{"formula": "trigonal YGaN2(11-20) surface", "sg": "P3m1, no. 156", "case": "5.3 Å film", "xc": "TM", "remark": "doubtful: the cell isn't fully relaxed", "electron affinity [eV]": 2.69}
{"formula": "tetragonal Zr4NiGa(101) surface", "sg": "P4/mcc, no. 124", "case": "6.1 Å film", "xc": "DFT (r2SCAN)", "work function [eV]": 3.61}
{"formula": "tetragonal ordered In0.25Ga0.75(100) surface", "sg": "I4/mmm, no. 139", "case": "10.2 Å film", "xc": "hybrid DFT (HSE06)", "work function [eV]": 4.13}
{"formula": "tetragonal Zr2Ta2Rh(110) surface", "sg": "I4/mmm, no. 139", "case": "7.0 Å film", "xc": "r2SCAN+D3(BJ)+SOC", "surface energy [J/m²]": 2.52}
{"formula": "Ti2Nb2Ge7Si", "sg": "C2", "case": "neutral Ge-on-Nb antisite (next to 9 Ge and 1 Si), 24-atom cell, from the pure elements", "xc": "DFT-LDA", "remark": "doubtful: it includes the strain energy of another functional's geometry", "formation energy [eV]": 3.37}
{"formula": "tetragonal Zr2MnCu", "sg": "P4/mmm, no. 123", "case": "Re dopant on a Mn site, 1 in 8", "xc": "DFT (r2SCAN)", "density of states within about 0.4 eV of the Fermi level [states/eV per atom]": 0.797}
{"formula": "tetragonal TlGaSe2(100) surface", "sg": "I4/mcm, no. 140", "case": "8.0 Å film", "xc": "MS1", "remark": "doubtful: it includes the strain energy of another functional's geometry", "surface energy [J/m²]": 0.13}
{"formula": "tetragonal Li3UO4", "sg": "I4/mmm, no. 139", "xc": "DFT (PBEsol)", "volume [Å³ per atom]": 10.3}
{"formula": "tetragonal MgRh4In3", "sg": "I4/mmm, no. 139", "case": "Tl dopant on an In site (site 1 of 2), 16.7% Tl", "xc": "vdW-DF-cx", "density of states within about 0.4 eV of the Fermi level [states/eV per atom]": 0.285}
{"formula": "Sc4InAlN6", "sg": "Pm", "case": "neutral Sc vacancy (site 1 of 4), 24-atom cell, from the pure elements", "xc": "DFT (PBEsol)", "formation energy [eV]": 9.17}
{"formula": "tetragonal SrAu2ZnGa", "sg": "I-4m2, no. 119", "xc": "PET-OMat-S (machine-learned potential)", "elastic constant C44 [GPa]": 18.06, "Poisson's ratio (Hill average)": 0.409, "longitudinal speed of sound in a polycrystal [km/s]": 2.900, "transverse speed of sound in a polycrystal [km/s]": 1.137, "elastic Debye temperature [K]": 136.4}
{"formula": "tetragonal ScVPd14", "sg": "P4/mmm, no. 123", "case": "neutral vacancy on the Pd sublattice (site 1 of 5), 32-atom cell", "xc": "r2SCAN+rVV10", "density of states within about 0.4 eV of the Fermi level [states/eV per atom]": 1.105, "spin polarisation near the Fermi level [%]": 17.78, "net spin moment of the cell [μB]": 2.312, "largest spin moment on one atom [μB]": 1.728}
{"formula": "tetragonal SnCuCr4Se8", "sg": "I-4m2, no. 119", "case": "Te dopant on a Se site (next to 3 Cr and 1 Cu), 1 in 16", "xc": "HISS", "net spin moment of the cell [μB]": 23.88, "largest spin moment on one atom [μB]": 3.196}
{"formula": "orthorhombic Sc5AgSe4S4", "sg": "Imm2, no. 44", "xc": "DFT (r2SCAN)", "mean electron effective mass [electron masses]": 0.65}
{"formula": "monoclinic Pd8SnSb2", "sg": "C2/m, no. 12", "xc": "DFT (r2SCAN)", "shortest distance between two atoms [Å]": 2.629}
{"formula": "tetragonal ordered Ga0.125Al0.875P", "sg": "P-42m, no. 111", "case": "Si dopant on an Al site (site 2 of 4), 1 in 14", "xc": "DFT (PBEsol)", "substitution energy [eV]": 1.48}